{"compound": "orthorhombic intermetallic Y6ScPd3", "space_group": "Cmc21, #36", "method": "DFT-r2SCAN", "closest Sc–Pd contact distance [Å]": 2.64, "closest Y–Pd contact distance [Å]": 2.70}
{"compound": "orthorhombic FeScO2Cl2", "space_group": "Pmm2, #25", "method": "r2SCAN+U+rVV10", "closest Fe–O contact distance [Å]": 2.01, "closest Sc–O contact distance [Å]": 2.03, "closest Fe–Cl contact distance [Å]": 2.39, "closest Sc–Cl contact distance [Å]": 2.49}
{"compound": "rhombohedral TiSb3(PO4)6", "space_group": "R3, #146", "method": "r2SCAN+U", "closest P–O contact distance [Å]": 1.51, "closest Ti–O contact distance [Å]": 1.93, "closest Sb–O contact distance [Å]": 1.94}
{"compound": "monoclinic potassium sodium fluoride KNa4F5", "space_group": "C2/m, #12", "method": "DFT-r2SCAN", "closest Na–F contact distance [Å]": 2.25, "closest K–F contact distance [Å]": 2.51}
{"compound": "monoclinic Cs2TiH4F10", "space_group": "P21/c, #14", "method": "DFT-r2SCAN", "closest H–F contact distance [Å]": 0.96, "closest Ti–F contact distance [Å]": 1.85, "closest Cs–F contact distance [Å]": 3.09}
{"compound": "monoclinic potassium strontium vanadium fluoride K2SrV3F12", "space_group": "C2/m, #12", "method": "r2SCAN+U", "closest V–F contact distance [Å]": 1.91, "closest Sr–F contact distance [Å]": 2.38, "closest K–F contact distance [Å]": 2.66}
{"compound": "monoclinic PbTcO4I", "space_group": "C2/m, #12", "method": "r2SCAN+rVV10", "closest Tc–O contact distance [Å]": 1.70, "closest Pb–O contact distance [Å]": 2.51, "closest Pb–I contact distance [Å]": 3.07}
{"compound": "tetragonal calcium iron cobalt arsenide CaFeCoAs2", "space_group": "I-4m2, #119", "method": "DFT-r2SCAN", "closest Co–As contact distance [Å]": 2.36, "closest Fe–As contact distance [Å]": 2.36, "closest Ca–As contact distance [Å]": 3.18}
{"compound": "K2Fe(SO4)2·6H2O Tutton salt", "method": "r2SCAN+U", "closest H–O contact distance [Å]": 0.98, "closest S–O contact distance [Å]": 1.48, "closest Fe–O contact distance [Å]": 2.05, "closest K–O contact distance [Å]": 2.73}
{"compound": "Y4NiPd3", "space_group": "Pm", "method": "DFT-r2SCAN", "closest Ni–Pd contact distance [Å]": 2.78, "first-neighbor distance r(Pd–Pd) [Å]": 2.87, "closest Y–Pd contact distance [Å]": 2.88, "closest Y–Ni contact distance [Å]": 2.90}
{"compound": "monoclinic cesium barium copper fluoride CsBaCuF6", "space_group": "C2/m, #12", "method": "DFT-r2SCAN", "closest Cu–F contact distance [Å]": 1.77, "closest Ba–F contact distance [Å]": 2.51, "closest Cs–F contact distance [Å]": 2.86}
{"compound": "tetragonal intermetallic Mg4FeRh5", "space_group": "P4/mmm, #123", "method": "DFT-r2SCAN", "closest Fe–Rh contact distance [Å]": 2.59, "closest Mg–Rh contact distance [Å]": 2.66}
{"compound": "monoclinic intermetallic Ba5Pt2", "space_group": "C2/c, #15", "method": "DFT-r2SCAN", "closest Ba–Pt contact distance [Å]": 3.14}
{"compound": "monoclinic cesium magnesium palladium chloride CsMgPdCl6", "space_group": "C2, #5", "method": "r2SCAN+rVV10", "closest Pd–Cl contact distance [Å]": 2.33, "closest Mg–Cl contact distance [Å]": 2.43, "closest Cs–Cl contact distance [Å]": 3.40}
{"compound": "monoclinic C5H8N10", "space_group": "P21, #4", "method": "r2SCAN+rVV10", "closest H–N contact distance [Å]": 1.01, "closest C–N contact distance [Å]": 1.16, "first-neighbor distance r(N–N) [Å]": 1.32}
{"compound": "VCr2Mn3", "space_group": "P4/mmm", "method": "DFT-r2SCAN", "closest V–Mn contact distance [Å]": 2.60, "closest Cr–Mn contact distance [Å]": 2.63}
{"compound": "Au4In3Si", "space_group": "Pmm2", "method": "DFT-r2SCAN", "closest Au–Si contact distance [Å]": 2.56, "closest Au–In contact distance [Å]": 2.70}
{"compound": "tetragonal Sr3Cu2O4Cl2", "space_group": "I4/mmm, #139", "method": "DFT-r2SCAN", "closest Cu–O contact distance [Å]": 1.97, "closest Sr–O contact distance [Å]": 2.58, "closest Cu–Cl contact distance [Å]": 2.90}
{"compound": "tetragonal Rb2TcOCl5", "space_group": "I4mm, #107", "method": "r2SCAN+rVV10", "closest Tc–O contact distance [Å]": 1.65, "closest Tc–Cl contact distance [Å]": 2.39, "closest Rb–Cl contact distance [Å]": 3.40}
{"compound": "rhombohedral UHSe2", "space_group": "R3m, #160", "method": "r2SCAN+rVV10", "closest U–H contact distance [Å]": 2.20, "closest U–Se contact distance [Å]": 2.82}
{"compound": "Pd2CuAl3", "space_group": "P-3m1", "method": "DFT-r2SCAN", "closest Pd–Al contact distance [Å]": 2.59, "closest Cu–Al contact distance [Å]": 2.61}
{"compound": "cubic ReP2H8Br6", "space_group": "Fm-3m, #225", "method": "r2SCAN+rVV10", "closest P–H contact distance [Å]": 1.40, "closest Re–Br contact distance [Å]": 2.52}
{"compound": "orthorhombic intermetallic LaMg5Ir2", "space_group": "Immm, #71", "method": "DFT-r2SCAN", "closest Mg–Ir contact distance [Å]": 2.63, "closest La–Ir contact distance [Å]": 3.09}
{"compound": "Y3BBi", "space_group": "Cmmm", "method": "r2SCAN+rVV10", "closest Y–B contact distance [Å]": 2.50, "closest Y–Bi contact distance [Å]": 3.42}
{"compound": "orthorhombic lanthanum iridium silicide La4IrSi3", "space_group": "Pmm2, #25", "method": "DFT-r2SCAN", "closest Ir–Si contact distance [Å]": 2.48, "first-neighbor distance r(Si–Si) [Å]": 2.49, "closest La–Ir contact distance [Å]": 3.10, "closest La–Si contact distance [Å]": 3.12}
{"compound": "trigonal cesium thallium chromium chloride CsTlCrCl6", "space_group": "P312, #149", "method": "r2SCAN+U+rVV10", "closest Cr–Cl contact distance [Å]": 2.35, "closest Tl–Cl contact distance [Å]": 2.82, "closest Cs–Cl contact distance [Å]": 3.42}
{"compound": "cubic francium sodium promethium chloride Fr2NaPmCl6", "space_group": "Fm-3m, #225", "method": "r2SCAN+rVV10", "closest Pm–Cl contact distance [Å]": 2.70, "closest Na–Cl contact distance [Å]": 2.72, "closest Fr–Cl contact distance [Å]": 3.83}
{"compound": "Rh2TaSi", "space_group": "I4/mmm", "method": "DFT-r2SCAN", "closest Rh–Si contact distance [Å]": 2.71, "closest Rh–Ta contact distance [Å]": 2.71}
{"compound": "monoclinic intermetallic Sc8NiGa2", "space_group": "C2/m, #12", "method": "DFT-r2SCAN", "closest Sc–Ni contact distance [Å]": 2.61, "closest Sc–Ga contact distance [Å]": 2.80}
{"compound": "cubic cesium actinium plutonium oxide Cs2AcPuO6", "space_group": "Fm-3m, #225", "method": "r2SCAN+U", "closest Pu–O contact distance [Å]": 2.02, "closest Ac–O contact distance [Å]": 2.51, "closest Cs–O contact distance [Å]": 3.21}
{"compound": "tetragonal barium calcium rhodium silicide BaCaRh2Si2", "space_group": "P4mm, #99", "method": "r2SCAN+rVV10", "closest Rh–Si contact distance [Å]": 2.37, "closest Ca–Si contact distance [Å]": 3.09, "closest Ba–Si contact distance [Å]": 3.36}
{"compound": "orthorhombic intermetallic Cr5Al", "space_group": "Cmmm, #65", "method": "DFT-r2SCAN", "first-neighbor distance r(Cr–Cr) [Å]": 2.56, "closest Cr–Al contact distance [Å]": 2.59}